Simulation summary

We ran HSE06 (relaxed in HSE06) on N occupying the oxygen site in a-InGaZnO4 cooled from the melt at 3 K/ps (first shell of the O site before the defect is introduced: Zn at 1.99 Å, In at 2.03 and 2.05 Å) (remark: a learned potential made the glass; not checked against measurements, and a related check on crystals missed; one site in one model) and found that its (0/+) CTL below the CBM is 1.15 eV, its (-/0) CTL below the CBM is 0.87 eV, its (-/+) CTL above the VBM is 1.77 eV, its (0/+) CTL above the VBM is 1.63 eV and its (-/0) CTL above the VBM is 1.91 eV.